Computed values

[AM05] TiMoSe₂Te₂ in #156: density of states within about 0.4 eV of the Fermi level = 0.508 states/eV per atom
[PBEsol] MnCo₃Al₂ in #123, Hg-for-Al substitution, 1/8 substitution: density of states within about 0.4 eV of the Fermi level = 0.668 states/eV per atom, spin polarisation near the Fermi level = 44.64 %, net spin moment of the cell = 15.97 μB, largest spin moment on one atom = 2.773 μB
[r²SCAN] Cd₂Zn₄SeTe₅ in #1, B-for-Zn substitution (site 1 of 4), 1/8 substitution: lattice constant a = 4.368 Å, lattice constant b = 7.561 Å, lattice constant c = 11.33 Å, mean distance from the doped site to its 4 nearest neighbours = 2.323 Å, change in volume per atom = -2.421 %
[rVV10] Ti₂VSn₂S₁₀ in #12, two-dimensional (2D) nanosheet, 1-layer: net moment = 0.07 μB per atom
[PBEsol] Nb2WCN2 in P-6m2, (11-20) surface, 5.9 Å film: density of states within about 0.2 eV of the Fermi level = 0.557 states/eV per atom
[PBEsol] SrNi₂Si₂ in #139, (101) slab, 3.7 Å thin film (remark: doubtful): density of states within about 0.2 eV of the Fermi level = 0.618 states/eV per atom
[r2SCAN-L] Y₃Ag₂Al in #123, Pb-for-Ag substitution, 1/8 substitution: density of states within about 0.4 eV of the Fermi level = 0.729 states/eV per atom
[mBEEF] Nb4Mo in I4/m, (110) surface, 10.3 Å film: density of states within about 0.2 eV of the Fermi level = 1.039 states/eV per atom